Relaxed structures from a DFT study of Be on Ga's site at the Ga core of the Frank partial of vacancy type in GaAs (F-43m)

They can include metastable forms and reference structures, such as a clean host or a free molecule. Learned potentials proposed many of the starting structures, and made any amorphous part.

The defect in the dipole's cell (As308BeGa307, charge -1), relaxed in r2SCAN:
616
Lattice="21.3215 -21.2769 -1.8854 20.0624 21.2769 1.9412 0 0 16.0337" pbc="T T T"
Ga 29.481 -1.708 -0.113
As 23.968 -11.871 0.049
Ga 26.288 -11.032 0.028
As 26.292 -8.576 0.031
Ga 28.536 -7.598 0.005
As 33.065 -7.448 0.028
Ga 7.866 -6.64 0.043
As 28.513 -5.193 0.018
Ga 24.02 -4.538 0.037
As 7.917 -4.17 0.031
Ga 30.55 -3.851 0.039
As 35.277 -3.737 0.047
Ga 10.281 -3.616 -0.032
Ga 3.353 -2.955 0.03
As 24.101 -2.105 0.033
Ga 26.358 -1.211 0.02
As 3.496 -0.469 0.042
As 37.705 -0.357 0.048
As 19.101 -18.344 0.091
Ga 21.487 -17.578 0.093
As 21.58 -15.115 0.072
Ga 23.937 -14.333 0.059
Ga 16.939 -14.103 0.077
As 16.999 -11.637 0.07
Ga 19.345 -10.946 0.064
Ga 12.429 -10.405 0.077
As 19.381 -8.497 0.062
As 12.447 -7.948 0.089
Ga 21.704 -7.747 0.052
Ga 14.816 -7.389 0.058
Ga 35.271 -6.261 0.05
As 21.715 -5.304 0.051
As 14.852 -4.957 0.06
Ga 17.2 -4.326 0.064
Ga 37.634 -2.854 0.054
As 17.263 -1.908 0.083
Ga 19.584 -1.176 0.053
Ga 12.71 -0.596 0.094
Ga 14.961 2.115 0.216
As 12.605 1.736 0.87
Ga 9.472 7.576 1.786
As 7.359 6.188 1.938
As 14.094 7.655 1.924
As 9.532 10.034 1.874
As 16.308 11.024 1.95
Ga 11.684 11.341 1.911
Ga 27.459 -14.283 2.034
As 27.474 -11.783 2.039
Ga 29.686 -10.612 2.013
As 29.76 -8.151 2.028
Ga 25.153 -7.761 2.039
Ga 31.892 -6.771 2.038
As 25.154 -5.313 2.042
Ga 27.413 -4.379 2.026
As 31.884 -4.265 2.038
As 4.505 -3.834 2.032
Ga 6.895 -3.165 2.034
Ga 34.051 -2.94 2.046
As 27.725 -1.952 2.032
Ga 22.998 -1.252 2.042
As 7.174 -0.65 2.023
As 34.058 -0.314 2.039
Ga 4.812 0.32 2.021
Ga 31.852 0.971 2.018
As 22.991 1.176 2.044
Ga 25.301 1.949 2.032
As 4.968 2.821 2.01
As 32.146 3.46 2.017
Ga 7.375 3.611 2.017
Ga 34.529 4.022 2.022
As 25.3 4.357 2.022
As 18.542 4.52 2.042
Ga 27.646 4.92 2.016
Ga 20.832 5.298 2.023
As 34.646 6.512 2.012
As 27.723 7.356 2.004
As 20.847 7.738 1.991
Ga 30.101 7.859 2.007
Ga 23.163 8.472 1.992
Ga 16.34 8.582 1.963
As 30.123 10.318 1.999
As 23.188 10.919 1.98
Ga 25.527 11.602 1.988
Ga 18.613 11.864 1.964
As 25.563 14.052 1.977
As 18.637 14.321 1.955
Ga 20.976 15.103 1.966
As 21.044 17.564 1.959
As 22.677 -18.406 2.102
Ga 17.928 -17.494 2.094
As 25.117 -15.144 2.067
As 18.058 -15.014 2.08
Ga 20.419 -14.276 2.077
As 20.478 -11.813 2.068
As 13.545 -11.339 2.07
Ga 22.814 -11.041 2.056
Ga 15.897 -10.717 2.073
As 22.843 -8.585 2.053
As 15.923 -8.266 2.074
As 8.96 -7.567 2.054
Ga 18.271 -7.621 2.067
Ga 11.309 -6.963 2.063
As 18.298 -5.185 2.07
As 11.327 -4.478 2.069
Ga 20.614 -4.453 2.057
Ga 13.738 -4.114 2.066
As 20.69 -2.017 2.06
As 13.716 -1.719 2.074
Ga 16.097 -1.078 2.076
Ga 38.945 0.452 2.051
As 16.262 1.314 2.091
Ga 18.531 2.089 2.059
Ga 13.997 5.261 2.127
As 11.572 4.748 2.536
As 12.75 1.499 3.386
As 10.849 6.887 3.662
Ga 12.897 8.282 3.905
As 12.889 10.715 3.923
As 15.147 14.249 3.943
As 17.501 17.597 3.948
As 19.966 20.877 3.949
Ga 26.276 -11.034 4.045
As 26.284 -8.577 4.047
As 12.449 -7.937 4.045
Ga 28.516 -7.574 4.028
As 33.07 -7.461 4.043
As 28.501 -5.179 4.038
Ga 24.015 -4.544 4.049
Ga 30.554 -3.865 4.042
As 35.279 -3.738 4.049
Ga 3.353 -2.958 4.028
Ga 29.519 -1.699 4.014
Ga 26.36 -1.245 4.045
As 3.501 -0.474 4
Ga 1.159 0.398 3.996
As 30.526 0.491 4.039
Ga 35.348 0.508 4.036
As 26.391 1.14 4.048
Ga 21.867 2.013 4.05
Ga 15.048 2.109 4.028
As 8.556 2.616 4.045
As 35.609 3.042 4.032
Ga 3.747 3.655 3.996
As 28.731 4.109 4.042
As 21.916 4.449 4.037
Ga 31.118 4.464 4.038
Ga 24.223 5.19 4.042
Ga 17.437 5.343 4.046
As 31.207 6.927 4.017
Ga 33.569 7.476 4.019
As 24.272 7.621 4.001
As 17.441 7.777 3.987
Ga 26.612 8.272 3.987
Ga 19.739 8.582 3.998
As 26.642 10.708 3.986
As 19.75 11.032 3.975
Ga 29.016 11.249 3.999
Ga 15.13 11.772 3.952
Ga 22.077 11.792 3.983
As 22.121 14.251 3.973
Ga 24.473 14.968 3.983
Ga 17.464 15.128 3.956
Ga 19.869 18.399 3.957
As 19.102 -18.345 4.102
Ga 21.489 -17.582 4.107
As 21.578 -15.119 4.085
Ga 23.934 -14.338 4.075
Ga 16.937 -14.109 4.082
As 23.961 -11.874 4.063
As 16.998 -11.643 4.075
Ga 19.345 -10.95 4.072
Ga 12.435 -10.393 4.059
As 19.381 -8.5 4.07
Ga 21.704 -7.754 4.06
Ga 14.814 -7.37 4.084
Ga 7.859 -6.636 4.059
Ga 35.273 -6.264 4.057
As 21.713 -5.311 4.061
As 14.841 -4.933 4.094
Ga 17.194 -4.325 4.077
As 7.902 -4.162 4.063
Ga 37.634 -2.853 4.063
As 24.093 -2.112 4.053
As 17.25 -1.906 4.067
Ga 19.564 -1.169 4.056
Ga 12.717 -0.787 4.135
As 37.704 -0.356 4.053
Ga 8.25 0.113 4.148
As 19.565 1.262 4.092
As 15.174 4.502 4.088
Ga 10.271 -3.641 4.176
Ga 11.031 3.093 4.25
As 10.357 -1.221 4.815
Ga 28.605 1.818 4.805
Ga 9.557 7.337 5.786
As 9.596 9.886 5.832
As 7.347 6.151 5.901
As 13.994 7.525 5.939
Ga 11.685 11.32 5.926
Ga 27.493 -14.305 6.048
As 27.489 -11.799 6.037
Ga 29.715 -10.655 5.959
As 29.772 -8.178 6.007
Ga 31.89 -6.768 6.041
Ga 27.412 -4.371 6.047
As 31.883 -4.259 6.049
As 4.47 -3.849 6.041
As 27.743 -1.946 6.043
Ga 4.666 0.341 6.03
Ga 31.913 0.848 6.049
Ga 25.224 1.91 6.042
As 4.951 2.823 5.999
As 32.144 3.397 6.034
Ga 7.376 3.604 6.018
Ga 34.515 4.012 6.035
As 25.34 4.34 6.028
Ga 27.67 5.055 6.025
Ga 20.815 5.287 6.045
As 34.643 6.503 6.026
As 27.709 7.454 6.011
As 20.859 7.731 6
Ga 30.104 7.878 6.014
Ga 16.252 8.514 5.981
Ga 23.172 8.474 6.007
As 30.131 10.334 6.006
As 23.19 10.918 5.991
As 16.283 10.978 5.962
Ga 25.533 11.584 5.996
Ga 18.592 11.841 5.975
As 25.562 14.038 5.99
As 18.627 14.305 5.963
Ga 20.969 15.095 5.972
As 21.042 17.558 5.962
As 22.689 -18.404 6.114
Ga 17.927 -17.492 6.102
As 25.135 -15.145 6.076
As 18.055 -15.011 6.09
Ga 20.415 -14.275 6.086
As 20.476 -11.812 6.078
As 13.535 -11.317 6.077
Ga 22.811 -11.038 6.068
Ga 15.895 -10.73 6.079
As 22.841 -8.582 6.065
As 15.925 -8.285 6.076
Ga 25.151 -7.756 6.052
As 8.973 -7.574 6.061
Ga 18.269 -7.626 6.075
Ga 11.359 -7.091 6.077
As 25.153 -5.309 6.054
As 18.294 -5.192 6.078
As 11.413 -4.663 6.084
Ga 20.609 -4.46 6.068
Ga 13.75 -4.011 6.101
Ga 6.837 -3.166 6.064
Ga 34.066 -2.956 6.056
As 20.661 -2.026 6.07
As 13.864 -1.567 6.144
Ga 22.974 -1.263 6.061
Ga 16.217 -1.035 6.093
As 6.925 -0.635 6.083
As 34.119 -0.344 6.051
Ga 38.953 0.45 6.06
As 22.944 1.165 6.053
As 16.063 1.368 6.136
Ga 18.398 2.105 6.083
As 18.512 4.532 6.071
Ga 13.901 5.076 6.074
As 12.109 3.435 6.386
As 10.386 -1.185 7.342
Ga 28.608 1.819 7.28
As 10.704 6.869 7.843
Ga 12.831 8.205 7.936
As 12.873 10.667 7.936
Ga 26.288 -11.032 8.046
Ga 28.536 -7.597 8.027
As 28.513 -5.193 8.044
As 7.917 -4.169 8.049
Ga 30.549 -3.849 8.048
Ga 10.281 -3.616 7.985
Ga 3.353 -2.955 8.047
Ga 26.356 -1.211 8.037
Ga 8.336 0.21 7.963
Ga 1.158 0.399 8.035
As 26.391 1.167 8.042
As 8.586 2.825 8.045
As 35.611 3.04 8.04
Ga 3.767 3.655 8.005
As 28.732 4.119 8.013
As 21.927 4.443 8.043
Ga 31.119 4.474 8.019
Ga 24.234 5.173 8.027
As 31.207 6.934 8.018
Ga 33.566 7.492 8.024
As 24.272 7.609 8.017
As 17.449 7.777 7.982
Ga 26.609 8.27 8.032
Ga 19.744 8.58 7.993
As 26.638 10.704 8.011
As 19.75 11.029 7.981
Ga 29.01 11.246 8.009
Ga 15.11 11.757 7.957
Ga 22.074 11.79 7.99
As 15.141 14.243 7.952
As 22.111 14.246 7.98
Ga 24.46 14.958 7.987
Ga 17.461 15.126 7.964
As 17.503 17.598 7.956
Ga 19.876 18.401 7.965
As 19.991 20.88 7.956
As 19.101 -18.343 8.108
Ga 21.488 -17.578 8.11
As 21.58 -15.115 8.089
Ga 23.937 -14.333 8.077
Ga 16.94 -14.102 8.094
As 23.969 -11.871 8.067
As 17 -11.636 8.087
Ga 19.346 -10.946 8.082
Ga 12.428 -10.404 8.094
As 26.292 -8.576 8.051
As 19.382 -8.496 8.08
As 12.447 -7.948 8.106
Ga 21.704 -7.747 8.07
Ga 14.816 -7.389 8.076
As 33.065 -7.447 8.052
Ga 7.866 -6.64 8.06
Ga 35.271 -6.261 8.069
As 21.715 -5.304 8.072
As 14.853 -4.957 8.079
Ga 24.02 -4.538 8.062
Ga 17.2 -4.326 8.086
As 35.277 -3.737 8.069
Ga 37.634 -2.854 8.073
As 24.099 -2.105 8.063
As 17.263 -1.908 8.111
Ga 19.584 -1.175 8.1
Ga 12.71 -0.596 8.113
As 3.496 -0.469 8.059
As 37.705 -0.357 8.067
As 30.515 0.478 8.051
Ga 35.349 0.507 8.065
As 19.577 1.256 8.057
Ga 21.879 2.006 8.069
As 15.114 4.519 8.118
Ga 17.392 5.346 8.08
Ga 29.474 -1.708 8.201
Ga 14.961 2.115 8.234
Ga 10.731 4.364 8.159
As 12.605 1.735 8.887
Ga 9.472 7.577 9.804
As 14.093 7.655 9.941
As 9.532 10.035 9.894
Ga 11.684 11.342 9.93
Ga 29.686 -10.61 10.032
As 29.759 -8.149 10.05
Ga 27.407 -4.35 10.043
As 4.505 -3.834 10.049
As 7.173 -0.65 10.04
Ga 4.812 0.32 10.038
As 4.968 2.822 10.027
As 32.15 3.472 10.04
Ga 7.375 3.611 10.034
Ga 34.533 4.027 10.041
As 25.307 4.333 10.049
Ga 27.643 4.924 10.038
Ga 20.832 5.298 10.045
As 7.359 6.188 9.955
As 34.647 6.515 10.03
As 27.722 7.358 10.02
As 20.847 7.739 10.01
Ga 30.099 7.861 10.024
Ga 23.162 8.475 10.014
Ga 16.339 8.582 9.98
As 30.123 10.32 10.015
As 23.188 10.921 9.999
As 16.308 11.025 9.967
Ga 25.527 11.603 10.005
Ga 18.613 11.864 9.981
As 25.563 14.053 9.994
As 18.637 14.321 9.972
Ga 20.976 15.104 9.983
As 21.044 17.564 9.975
As 22.677 -18.405 10.119
Ga 17.93 -17.492 10.111
As 25.117 -15.144 10.084
As 18.059 -15.012 10.098
Ga 20.42 -14.274 10.095
Ga 27.459 -14.283 10.052
As 20.479 -11.811 10.085
As 27.474 -11.782 10.057
As 13.545 -11.338 10.088
Ga 22.815 -11.037 10.074
Ga 15.897 -10.715 10.091
As 22.845 -8.581 10.071
As 15.926 -8.264 10.091
Ga 25.153 -7.751 10.058
As 8.96 -7.566 10.072
Ga 18.274 -7.618 10.085
Ga 11.31 -6.963 10.081
Ga 31.889 -6.766 10.061
As 25.155 -5.306 10.065
As 18.305 -5.182 10.089
As 11.327 -4.478 10.086
Ga 20.621 -4.446 10.083
As 31.875 -4.26 10.062
Ga 13.737 -4.114 10.084
Ga 6.895 -3.165 10.051
Ga 34.044 -2.938 10.066
As 20.729 -2.013 10.09
As 27.652 -1.911 10.092
As 13.714 -1.719 10.093
Ga 23.058 -1.264 10.125
Ga 16.095 -1.077 10.1
As 34.053 -0.308 10.059
Ga 38.946 0.453 10.068
Ga 31.848 0.989 10.053
As 23.009 1.17 10.066
As 16.263 1.315 10.11
Ga 25.333 1.916 10.111
Ga 18.532 2.09 10.082
As 18.542 4.521 10.061
Ga 13.997 5.261 10.143
As 11.571 4.748 10.553
As 12.749 1.499 11.403
As 10.849 6.887 11.679
Ga 12.898 8.281 11.923
As 12.891 10.714 11.941
Ga 28.511 -7.561 12.044
Ga 3.353 -2.958 12.045
Ga 29.444 -1.678 12.032
As 3.501 -0.474 12.017
Ga 1.16 0.398 12.013
Ga 15.047 2.11 12.045
As 35.612 3.044 12.049
Ga 3.747 3.655 12.013
As 31.204 6.931 12.034
Ga 33.567 7.477 12.036
As 24.273 7.617 12.018
As 17.44 7.778 12.004
Ga 26.611 8.273 12.004
Ga 19.738 8.583 12.015
As 26.641 10.709 12.003
As 19.749 11.033 11.992
Ga 29.015 11.249 12.017
Ga 15.131 11.772 11.969
Ga 22.076 11.795 12
As 15.148 14.249 11.961
As 22.12 14.253 11.989
Ga 24.474 14.969 12
Ga 17.465 15.128 11.973
As 17.502 17.598 11.966
Ga 19.869 18.399 11.974
As 19.967 20.877 11.966
As 19.103 -18.344 12.119
Ga 21.489 -17.582 12.124
As 21.578 -15.118 12.102
Ga 23.934 -14.337 12.091
Ga 16.94 -14.104 12.099
As 23.961 -11.873 12.08
As 17.003 -11.638 12.092
Ga 26.275 -11.03 12.062
Ga 19.35 -10.941 12.089
Ga 12.435 -10.392 12.076
As 26.283 -8.573 12.064
As 19.392 -8.49 12.086
As 12.45 -7.937 12.062
Ga 21.717 -7.734 12.077
As 33.072 -7.463 12.059
Ga 14.815 -7.369 12.101
Ga 7.859 -6.636 12.076
Ga 35.272 -6.263 12.074
As 21.743 -5.288 12.078
As 28.493 -5.167 12.054
As 14.844 -4.932 12.111
Ga 24.038 -4.466 12.066
Ga 17.196 -4.323 12.093
As 7.902 -4.162 12.08
Ga 30.531 -3.831 12.058
As 35.278 -3.737 12.066
Ga 37.633 -2.852 12.08
As 24.31 -2.051 12.07
As 17.259 -1.905 12.084
Ga 19.579 -1.172 12.073
Be 26.412 -1.217 12.066
As 37.704 -0.355 12.07
As 30.511 0.497 12.058
Ga 35.349 0.509 12.053
As 26.4 0.97 12.068
As 19.572 1.261 12.108
Ga 21.878 2.008 12.065
As 8.555 2.616 12.062
As 28.726 4.103 12.056
As 21.92 4.447 12.054
As 15.173 4.503 12.104
Ga 31.111 4.469 12.055
Ga 24.23 5.184 12.059
Ga 17.436 5.344 12.063
Ga 10.271 -3.641 12.193
Ga 12.714 -0.786 12.151
Ga 8.249 0.113 12.165
Ga 11.031 3.093 12.267
As 10.355 -1.221 12.832
Ga 28.558 1.806 12.789
Ga 9.557 7.336 13.803
As 9.597 9.884 13.849
As 7.347 6.151 13.918
Ga 11.685 11.318 13.942
Ga 29.715 -10.654 13.974
As 29.771 -8.178 14.019
As 27.672 -1.909 14.016
Ga 23.036 -1.276 14.011
Ga 4.665 0.341 14.047
Ga 25.249 1.871 14.009
As 4.951 2.823 14.016
As 32.148 3.409 14.044
Ga 7.376 3.604 14.034
As 25.347 4.312 14.034
Ga 27.667 5.053 14.035
As 34.646 6.509 14.042
As 13.994 7.524 13.956
As 27.708 7.453 14.027
As 20.859 7.731 14.015
Ga 30.103 7.879 14.031
Ga 16.251 8.514 13.997
Ga 23.172 8.476 14.019
As 30.131 10.334 14.024
As 23.189 10.92 14.006
As 16.283 10.978 13.979
Ga 25.533 11.584 14.013
Ga 18.592 11.842 13.992
As 25.562 14.038 14.007
As 18.627 14.305 13.981
Ga 20.969 15.095 13.989
As 21.043 17.559 13.979
As 22.689 -18.404 14.131
Ga 17.927 -17.491 14.119
As 25.135 -15.145 14.092
As 18.055 -15.01 14.106
Ga 20.415 -14.274 14.103
Ga 27.493 -14.304 14.064
As 20.477 -11.81 14.094
As 27.489 -11.798 14.053
As 13.536 -11.316 14.094
Ga 22.811 -11.035 14.084
Ga 15.897 -10.728 14.095
As 22.843 -8.578 14.081
As 15.928 -8.283 14.093
Ga 25.15 -7.746 14.068
As 8.973 -7.574 14.078
Ga 18.273 -7.623 14.09
Ga 11.359 -7.091 14.093
Ga 31.887 -6.765 14.052
As 25.155 -5.302 14.064
As 18.301 -5.189 14.093
As 11.413 -4.663 14.1
Ga 20.617 -4.452 14.076
Ga 27.407 -4.344 14.063
As 31.875 -4.256 14.057
Ga 13.75 -4.011 14.117
As 4.469 -3.849 14.058
Ga 6.837 -3.166 14.081
Ga 34.059 -2.954 14.069
As 20.702 -2.022 14.074
Ga 16.214 -1.034 14.103
As 6.924 -0.635 14.101
As 34.115 -0.339 14.064
Ga 38.954 0.451 14.076
Ga 31.912 0.867 14.05
As 22.957 1.156 14.064
Ga 18.398 2.105 14.094
Ga 34.518 4.019 14.05
As 18.512 4.533 14.086
Ga 13.901 5.075 14.091
Ga 20.815 5.287 14.057
As 13.862 -1.567 14.158
As 16.063 1.368 14.15
As 12.108 3.434 14.402
Ga 28.609 1.826 15.268
As 10.386 -1.185 15.359
As 10.704 6.868 15.86
Ga 8.335 0.21 15.98
As 30.514 0.48 16.04
As 26.395 1.166 16.048
Ga 3.767 3.656 16.022
As 28.732 4.119 16.024
Ga 31.118 4.474 16.033
Ga 24.235 5.172 16.02
As 31.208 6.935 16.034
Ga 33.566 7.493 16.04
As 24.272 7.608 16.026
As 17.449 7.777 15.999
Ga 12.832 8.204 15.953
Ga 26.609 8.267 16.048
Ga 19.744 8.58 16.008
As 12.874 10.665 15.952
As 26.638 10.703 16.029
As 19.75 11.029 15.998
Ga 29.01 11.245 16.027
Ga 15.111 11.757 15.974
Ga 22.074 11.79 16.007
As 15.141 14.243 15.968
As 22.111 14.246 15.997
Ga 24.46 14.958 16.004
Ga 17.461 15.126 15.98
As 17.503 17.598 15.972
Ga 19.876 18.402 15.982
As 19.991 20.88 15.973
Ga 1.158 0.399 16.052
Ga 35.349 0.507 16.075
As 19.576 1.256 16.068
Ga 21.878 2.006 16.063
As 8.585 2.824 16.062
As 35.611 3.04 16.055
As 21.927 4.443 16.054
As 15.114 4.519 16.134
Ga 17.392 5.346 16.095
Ga 10.731 4.362 16.177
